tetragonal HfZr$_4$C$_5$ (I4/mmm), (101) surface plane, a half-occupied layer of Zr termination above C, Zr, C, Zr, C and Hf / r2SCAN / work function Φ 3.23 eV